Crystal & Space group & Case & Theory & γ$_{surf}$ [J/m2] \\
\hline
KBi3O3SIF & P21/m & (11-4) surface & r2SCAN+rVV10 & 0.53 \\